Simulation summary

AlBIn<sub>2</sub>N<sub>4</sub> (space group I-4), under biaxial strain of -2% in the (001) plane by DFT (PBEsol) → V/N 10.9 Å^3/atom
Ga<sub>2</sub>InO<sub>6</sub>Sc (space group R3) by DFT (PBEsol) → V/N 10.8 Å^3/atom